1. OH-terminated α-cristobalite SiO2(101) with 4.9 single Si-OH groups per nm², band of the umbrella of CH3 bonded to Si (3 modes per cell) at the reacting site after the step O-H* + SiMe3(NMe2) → O-SiMe3* + HNMe2, 1.6 nm² cell: DFT (PBEsol) (remark: not checked against measurements; the product may have lower forms; rough, from few k-points) IR intensity per cell summed over both in-plane directions 120 km/mol